crystal & space group & system & method & remark & result \\
\hline
In–N bond breaking in InF$_2$(H$_2$O)-NHIn(OH)$_2$(H$_2$O) (InN model cluster) by H$_2$O$_2$(aq) with its O–O bond retained & - & 3 additional explicit waters, etchant concentration 1 mol/L, via initial coordination of the entering group to the metal & r²SCAN-D4/SMD//B3LYP-D4 & this method missed its lab check; the metal has fewer neighbors than in many solids, so may react far more easily than its film; the metal may hold too few waters; ωB97M-V's barriers on metals are below measured ones; forms with a further bridge, which can be much lower, were left out & largest free energy barrier at 25 °C measured from the reactants or any preceding minimum 64.0 kJ/mol; per-bond log10 TST rate (rate in s⁻¹) for 1 M etchant at T = 25 °C 1.6 \\
As$_2$Se$_3$ in the amorphous state & - & one He atom, guest in the most stable position of one cell, its centre 3.2 Å from the nearest atom of the empty glass, nearest guest–host pair He–As at 3.24 Å & PBE0-D3(BJ) on r²SCAN+rVV10 geometries & not checked against measurements; a learned potential made the glass & solution energy E$_{sol}$ (gas-phase reference, negative = bound) -0.03 eV \\
OH-terminated α-cristobalite SiO$_2$(101) with 4.9 single Si-OH groups per nm² & - & band of the rock of CH3 bonded to N (mixed with the antisymmetric N-C stretch of CH3 bonded to N; the 2nd highest in wavenumber of 3 such; 8 modes per cell) at the reacting site before the step O-Mo(NMe2)3* → O-MoH(NMe2)2* + MeN=CH2 (earlier: Mo(NMe2)4 binds at O-H and loses NMe2 as HNMe2), simulation cell of 1.6 nm² & rev-vdW-DF2 & such values missed their lab check in r2SCAN+rVV10 & intensity-weighted ⟨ν̃_harm⟩ 1030 cm^-1 \\
hexagonal lanthanum sesquioxide & - & Y-Y pair (Y$_\text{La}$–Y$_\text{La}$), charge -1, spin 1/2, about C1 symmetry, nucleus: La with 7 O at 2.34 to 2.93 Å, 3.79 Å from the atom with the most spin & PBEsol on HSE06 geometries & the defect's images may have set the spin's place & Voronoi spin population of the atom 0.081 electrons \\
aqueous Si(OH)$_2$F-OSi(OH)$_3$ + HF reaction (Si–O cleavage, SiO$_2$ cluster model) & - & 4 additional explicit water molecules, 1 M etchant, associative mechanism & PBE0-D3(BJ)/SMD//B3LYP-D4 & this method missed its lab check & largest free energy barrier at 25 °C measured from the reactants or any preceding minimum 42.5 kJ/mol; per-bond log10 TST rate (rate in s⁻¹) for 1 M etchant at T = 25 °C 5.4 \\
alpha-aluminum(III) oxide & - & Ga-La pair (Ga$_\text{Al}$–La$_\text{Al}$), charge -1, spin 1/2, about C1 symmetry, nucleus: O with 3 Al at 1.84 to 1.97 Å, 2.28 Å from the atom with the most spin & HSE06 & this charge is never the stable one & ¹⁷O principal hyperfine coupling constant (smallest in magnitude) -42.0 MHz; principal component of A(¹⁷O) with the second-largest magnitude -42.1 MHz; ¹⁷O A-tensor eigenvalue of largest magnitude -57.2 MHz; core-polarisation term of the isotropic ¹⁷O HFCC 3.21 MHz \\
bare SnO$_2$(110) in the rutile structure & - & ordered monolayer of the alcohol C8H18O (R-OH → RO* + H*, R = octyl, H* on a surface anion), surface density 2.33 molecules per nm², 1 in each cell & rev-vdW-DF2 & this kind of calculation missed its lab check; sensitive to the slab's thickness; such changes were mostly too negative & work function change upon coating (vacuum level shift, no band bending) -1.24 eV \\
zinc-blende gallium monoarsenide & F-43m & Ga-S pair (Ga$_\text{As}$–S$_\text{As}$), charge +1, spin 1, about Cs symmetry, nucleus: As with 4 Ga at 2.45 to 2.47 Å, 4.02 Å from the atom with the most spin, mean of 2 alike & r²SCAN on HSE06 geometries & the ground state is unsure & eQV_zz/h at the ⁷⁵As nucleus 15.7 MHz; Voronoi spin population of the atom 0.065 electrons \\
CuAl2 & I4/mcm & (110) surface, C16 structure, 16.9 Å slab, relaxed in the 1×1 cell, cut between atomic planes 1.35 Å apart, with 1 Al per cell outermost on one side and 2 Al per cell on the other, on the side cut with 2 Al per cell outermost, for the Al atom 1.36 Å below the outermost atom & r2SCAN & - & out-of-plane displacement Δz from the bulk site (positive outward) -0.05 Å; in-plane displacement from the bulk position 0.00 Å; net Bader charge 1.15 e; d$_{min}$(Al-Cu) 2.553 Å \\
bare (0001)-oriented titanium surface & - & surface Ti atom (bonded to 9 Ti, and to 2 N of the adsorbate; 0.2 Å above the adsorbate-free surface's top heavy atom) beside the adsorbed product of the step N2H4 → NHNH2* + H* (N2H4 dissociates at a bond to H), adsorption density 0.84 nm⁻² & PBEsol ΔSCF on r²SCAN+rVV10 geometries & its lab check passed, but had no case like this; the product may have lower forms & binding energy of the Ti 2p3/2 photoemission line (zero at the Fermi level, calibrated using one measured line) 453.85 eV; Ti 2p3/2 binding energy shift relative to the substrate peak 0.11 eV \\
NiSi2 & Fm-3m & Cr on Si's site, rich limits set by the pure elements or spontaneous vacancies, ignoring other compounds & optB86b-vdW on r²SCAN geometries & not checked against measurements & dissolution energy of Cr from bulk Cr (Ni-rich) 0.00 eV; dissolution energy of Cr from bulk Cr (Si-rich) 0.49 eV \\
H/Si$_{0.5}$Ge$_{0.5}$(100)-(2×1) with two H per dimer (one on each atom) & - & band of the antisymmetric C-H stretch of CH2 bonded to C and N (one mode per cell) at the reacting site after the step Si-H* + Hf(NEtMe)4 → Si-Hf(NEtMe)3* + HNEtMe, simulation cell of 1.2 nm² & PBEsol & one random arrangement of the alloy; the product may have lower forms & band position (harmonic approximation) 2867 cm^-1 \\
baddeleyite (zirconium(IV) oxide) & - & Cl-F pair (Cl$_\text{O}$–F$_\text{O}$), charge -1, spin 1/2, on the O site with 3 Zr at a mean 2.09 Å and the O site with 3 Zr at a mean 2.09 Å, about C1 symmetry, nucleus: O with 4 Zr at 2.15 to 2.26 Å, 3.81 Å from the atom with the most spin & DD-PBE0 on HSE06 geometries & this charge is never the stable one & isotropic hyperfine interaction with the oxygen-17 nucleus -0.82 MHz; ¹⁷O anisotropic hfi parameter (A∥ − a)/2 -3.49 MHz; ¹⁷O quadrupole coupling constant -0.58 MHz; Voronoi spin population of the atom 0.037 electrons \\
a C vacancy near the interface of Al2O3 on 4H-SiC(0001) & - & 5.9 Å into the 4H-SiC from interface 2, the C face, (000-1), of 4H-SiC against Al2O3, at a site bonded to 4 Si & HSE06 & one site in one model; this method missed its lab check & (+1/0) charge transition level above the VBM of amorphous Al$_2$O$_3$ 4.24 eV; (+1/0) charge transition level below the CBM of amorphous Al$_2$O$_3$ 1.20 eV; E$_t$ − E$_v$ (0/-2), 4H-SiC 2.82 eV; ε(0/-2) relative to the conduction band minimum of 4H-SiC, measured downward 0.32 eV; (0/-2) charge transition level above the VBM of amorphous Al$_2$O$_3$ 5.39 eV; (0/-2) charge transition level below the CBM of amorphous Al$_2$O$_3$ 0.05 eV \\
aqueous conversion of [Sr(H3SiO4)(OH)(H2O)6] (distorted dodecahedral, singlet, ligand bound by 1 OH, protonated at O ×2 and coordinated O) to [Sr(H3SiO4)(OH)(H2O)5] (pentagonal bipyramidal, singlet, ligand bound by 1 O, protonated at O ×3) & - & balanced by liquid water; ligand, in any protonation state: silicate & r²SCAN-D4/SMD//B3LYP-D4 with no outer waters & not checked against measurements & standard ΔG at 25 °C 0.7 kJ/mol \\
diamond cubic elemental silicon & Fd-3m & Au-Ge pair (Au$_\text{Si}$–Ge$_\text{Si}$), charge +1, spin 1, about Cs symmetry, nucleus: Si with 3 Si at 2.34 to 2.37 Å and 1 Au at 2.43 Å, 2.43 Å from the atom with the most spin, mean of 2 alike & r²SCAN on HSE06 geometries & the ground state is unsure; the isotropic part lacks core polarization & ²⁹Si a$_{iso}$ -39.6 MHz; anisotropic part b of the silicon-29 hyperfine interaction (where A∥ = a + 2b) -13.8 MHz \\
zinc-blende cadmium(II) telluride & F-43m & P incorporated on the Cd sublattice (P$_\text{Cd}$) & HSE06 & - & closest phosphorus–tellurium distance, charge state +1 2.61 Å; P dopant offset from the lattice site at q = +1 0.12 Å \\
non-crystalline Ga-Zn oxide of metal composition Ga:Zn = 1:5 & - & Zn atom (bonded to 5 O; to 4 O without the defect; 3.57 Å from the defect) at an O vacancy (charge 0; the missing O was bonded to 1 Ga and 2 Zn; nearest metals Zn at 1.6 Å, Zn at 1.6 Å, Ga at 1.6 Å, Zn at 3.2 Å and Zn at 3.4 Å) & r2SCAN & such values missed their lab check; a learned potential made the glass & C_Q (e²qQ/h) of ⁶⁷Zn -21.8 MHz; quadrupolar asymmetry parameter η$_Q$ 0.57 \\
monoclinic HfO$_2$(-111) hydroxylated to 2.3 bridged and 2.3 terminal OH groups/nm² & - & C atom (in C9H17N2Zr; bonded to 3 H and N; one of 4 alike) of the adsorbed product of the step O-H* + ZrCp(NMe2)3 → O-Zr(C5H5)(NMe2)2* + HNMe2, adsorption density 0.76 nm⁻² & r²SCAN ΔSCF on r²SCAN+rVV10 geometries & its lab check passed, but had no case like this; the product may have lower forms & C 1s core-level binding energy (CLBE, from the surface's pre-adsorption vacuum level, aligned to one measured peak) 290.24 eV \\
N at the coincidence interface of Mo(110) with two sheets of graphene & - & one solute atom per 1.12 nm², matched at 16:22 surface cells, rotated by 6.2°, graphene strained by -0.1% and -2.6% & r²SCAN+rVV10 & not checked against measurements; an idealized interface, with no sites tried inside the graphene & ΔE$_{seg}$ for the lowest-energy segregation site, bulk Mo interstitial reference (negative = attractive) -1.65 eV \\
InGaAs$_2$ & - & recoiling As atom, zinc blende, CuAu-type order, NN shell 2 Ga + 2 In, N = 144 atoms, 0 K, recoil direction d = [1, -0.03, 0.14] at 47° to the nearest bond, impact parameter 1.8 Å w.r.t. the Ga atom 4.5 Å ahead, one trajectory, E$_{recoil}$ = 11.9 eV & r²SCAN molecular dynamics & - & displacement of the primary knock-on atom from its lattice site at 7.1 fs 0.39 Å; displacement of the primary knock-on atom from its lattice site at 9.2 fs 0.50 Å; displacement of the primary knock-on atom from its lattice site at 13.54 fs 0.72 Å; displacement of the primary knock-on atom from its lattice site at 18.17 fs 0.94 Å; displacement of the primary knock-on atom from its lattice site at 28.57 fs 1.38 Å; displacement of the primary knock-on atom from its lattice site at 40.49 fs 1.82 Å \\
a regular Si-Si bond with added N near the interface of SiO2 on Si(001) & - & 0.2 Å into the amorphous SiO2 from interface 2 & r2SCAN & one site in one model; not checked against measurements & binding energy of N relative to a free N atom (positive if bound), charge state 0 before and after binding 5.13 eV; E$_{bind}$ (isolated N atom reference, E$_F$ = E$_V$ + E$_g$/2 of Si, > 0 if bound) 5.13 eV; binding energy relative to an isolated N atom with the Fermi level at the Si conduction band minimum (positive = bound) 5.13 eV \\
non-crystalline Ga-Zn oxide of metal composition Ga:Zn = 1:2 & - & Ga atom (bonded to 4 O; 3.93 Å from the defect) at an O vacancy (charge +2; the missing O was bonded to 1 Ga and 2 Zn; nearest metals Zn at 2.0 Å, Ga at 2.0 Å, Zn at 2.2 Å, Ga at 3.2 Å and Zn at 3.2 Å) & r2SCAN & not checked against measurements; a learned potential made the glass; includes a lasting rearrangement of the glass; without the cell's charged background, about 0.2 eV higher per unit of positive charge; with the core hole its sign may differ & Ga 1s binding energy shift in the initial-state approximation, relative to the Ga mean in the pristine film 0.25 eV; initial-state Ga 1s core-level binding energy shift relative to the same atom in the defect-free structure 0.02 eV \\
O diffusion into the Si/Ti-terminated Ti$_5$Si$_3$(0001) surface & - & from the most stable adsorbed state of O to its most stable absorbed state at depth ≤ 2.15 Å, at 2.1 atoms/nm² & RPBE + harmonic transition-state theory on rescaled rev-vdW-DF2 geometries and vibrations & not checked against measurements & log10 k (k in s⁻¹) at 200 °C -0.6; log10 k (k in s⁻¹) at 300 °C 1.8; log10 k (k in s⁻¹) at 400 °C 3.4 \\
Langmuir–Hinshelwood step SiH$_4$* + Br* → SiH$_3$* + HBr* on the (321) surface of Mo precovered with 6.3 Br per nm² & - & A = 1.11 nm² & r²SCAN+rVV10//rev-vdW-DF2 & not checked against measurements; the layer rearranges into a higher form than its reference, and a lower one may exist; an adsorbed state may be short-lived; it may split as it lands & energy of reaction with all species adsorbed separately 0.71 eV \\
β-ZrF4(-111) & - & reaction ZrI* + F* + SiI4(g) → ZrI2* + SiFI3(g) at a top Zr atom (originally bonded to 6 F), 1.80 nm² cell & rev-vdW-DF2//r²SCAN+rVV10 & not checked against measurements & reaction energy of ligand uptake 0.35 eV \\
fluorinated m-HfO$_2$(-111), F areal density 18.3 × 10¹⁴ cm⁻² & - & reaction Hf(acnac)* + 3 F* → Hf vacancy + HfF3(acnac)(g) (acnac = 4-iminopent-2-en-2-olate) at a top Hf atom (originally bonded to 6 F; already out on the surface, 6.3 Å from its lattice site), restructured surface, 1.31 nm² supercell & rev-vdW-DF2//r²SCAN+rVV10 & not checked against measurements; the surface has many rebuilt forms, and lower ones may exist; the surface is metastable, as it has a lower form & E$_{des}$ of the etch product 2.37 eV \\
non-crystalline In-Ga oxide of metal composition In:Ga = 1:2 & - & O atom (bonded to 2 In and 1 Ga; 3.81 Å from the defect) at interstitial H (charge +1; as a hydroxyl; nearest metals Ga at 2.5 Å, In at 2.6 Å, Ga at 2.7 Å, Ga at 2.8 Å and In at 3.2 Å) & LAK on r²SCAN geometries & such values missed their lab check; a learned potential made the glass & ¹⁷O quadrupole coupling C_Q (eQV_zz/h) -3.42 MHz \\
an O vacancy with 2 N in place of 2 O beside it near the interface of amorphous Al2O3 on monolayer MoS2 & - & 1.5 Å into the amorphous Al2O3 from interface 1 & HISS & one site in one model; shallow levels aren't counted; includes a wider rearrangement of the stack; a more oxidized form may be more stable; its depth differs with its charge & charge state of lowest formation energy for E$_F$ at the MoS$_2$ monolayer VBM 3 e; lowest-energy charge state when the Fermi level is at the conduction band edge of the MoS$_2$ monolayer 0.00 e \\
In on As's site near the interface of HfO2 on In-terminated InAs(001) & - & 8.2 Å into the InAs from interface 1, the upper cation-terminated (001) face of InAs against HfO2, at a site bonded to 4 In & r2SCAN & one site in one model; one charge is only metastable; not converged with the cell's size; the same calculation in HSE06 missed its lab check & thermodynamic charge transition level ε(+2/+1) referenced to the InAs valence band maximum -0.19 eV \\
amorphous Si4O5N2 & - & reaction Si-N + HBr → Si-Br + H-N of one molecule with one Si-N bond, mean over 3 typical bonds & r²SCAN on r²SCAN+rVV10 geometries & the same calculation in r2SCAN+rVV10 missed its lab check on reaction energies; a learned potential made the glass; many such bonds gave no path; at some sites the attacked bond doesn't fully break & E(product) − E(empty glass) − E(free molecule) 1.63 eV \\
diffusion of the pair of substitutional Mn and a vacancy on Ni sites along the Σ5 (310)[001] symmetric tilt grain boundary in CsCl-type NiAl & - & - & r2SCAN & not checked against measurements & segregation energy referenced to the identical defect in bulk NiAl (negative values favor segregation) -1.15 eV \\